[HSE] Mn2FePb3 (Cmmm, #65): computed bandgap = 0.00 eV
[SOGGA] Co2CuAl3 (Cmmm, #65): electronic DOS in a window of about ±0.4 eV centered on the Fermi energy = 0.533 states/eV per atom